PBEsol ΔSCF on r2SCAN+rVV10 geometries predicts that an O atom (bonded to Mo, and to Hf of the surface) of intact adsorbed MoO2Cl2 on hydroxylated monoclinic HfO2(001), with 7.6 bridging OH per nm² (coverage 0.95 per nm²) (remark: not checked against measurements) has an O 1s binding energy minus that of O bonded to Mo in gaseous MoO$_2$Cl$_2$ of -2.29 eV.
r2SCAN ΔSCF gives an O atom (neighbours Zn at 1.89 Å (which has 4 O), Zn at 1.91 Å (5 O), In at 2.10 Å (6 O); 3.59 Å from the defect) at an O vacancy with one H 3.3 Å away (charge -1; as H on metal; the missing O was bonded to 3 In and 1 Zn; the metals nearest to the vacant site are In at 1.7 Å, In at 2.1 Å, In at 2.5 Å, In at 2.7 Å and Zn at 3.7 Å) in amorphous In-Ga-Zn-O (In:Ga:Zn = 3:1:2) (remark: not checked against measurements; a learned potential made the glass; it may ionize in a larger cell; metals trap two of the electrons, and in HSE06 such forms are almost never as stable as charge +1; without the cell's charged background, about 0.2 eV higher per unit of positive charge) an O 1s BE shift vs. mean O BE of the defect-free film of -0.81 eV.